{"compound": "Cu₂P₂SeS", "space_group": "Cc, #9", "method": "r2SCAN meta-GGA", "static εr": 13}
{"compound": "PbSb2O6-type CaSb2O6", "space_group": "P-31m", "method": "DD-RSH-CAM with spin-orbit coupling", "theoretical band-gap energy [eV]": 6.7, "experiment": "band gap = 3.6 eV (layered structure)"}
{"compound": "Li₄CaBi₂ intermetallic", "space_group": "R3̄m, #166", "method": "Boltzmann transport with scattering in proportion to the density of states (r2SCAN's bands fitted to HSE06's, with spin-orbit coupling)", "undoped Seebeck coefficient at 600 K (scattering rate proportional to the DOS) [μV K⁻¹]": 261, "Seebeck coefficient α with DOS-proportional scattering at an n-type carrier density of 10²⁰ cm⁻³ and 600 K [μV K⁻¹]": -152, "Seebeck coefficient at 600 K and a hole concentration of 10²⁰ cm⁻³ (scattering rate proportional to the DOS) [μV K⁻¹]": 53}
{"compound": "ScMgIn intermetallic", "space_group": "P6̄2m, #189", "method": "r2SCAN meta-GGA", "V/N [Å^3/atom]": 23}
{"compound": "sodium lead chloride Na₃Pb₂Cl₇", "space_group": "Cm, #8", "method": "DFT (PBEsol)", "static εr": 16}
{"compound": "SrSmO₄B", "space_group": "Amm2, #38", "method": "DFT (PBEsol)", "V/N [Å^3/atom]": 14}
{"compound": "potassium sodium titanium oxide KNaTiO₃", "space_group": "I4mm, #107", "method": "HSE06 hybrid DFT", "theoretical band-gap energy [eV]": 3.6}
{"compound": "Nb", "space_group": "Im-3m", "method": "r2SCAN meta-GGA", "relative width of the superconducting gap distribution on the Fermi surface (r2SCAN functional) [%]": 22, "r2SCAN superconducting coherence length in the clean limit [nm]": 16, "r2SCAN London penetration depth λL in the clean limit [nm]": 34, "electron–phonon coupling constant times mean square phonon energy in r2SCAN [meV²]": 368, "α²F-weighted log-average phonon energy from r2SCAN [meV]": 11.0}